Computed values

According to r²SCAN+rVV10, Ce(001) on YF3(001) (β-YF3 structure) has an interfacial distance of 2.06 angstrom. At the r²SCAN+rVV10 level, the Re(0001)–TaN(110) (rock salt structure) interface shows an interfacial distance of 2.04 angstrom. According to r²SCAN+rVV10, TiAl(101) on Al2O3(0001) (corundum structure) has an interfacial distance of 2.12 angstrom. According to r²SCAN+rVV10, the Ru(0001)–In2O3(01−12) (corundum structure) interface has an interfacial distance of 1.92 angstrom.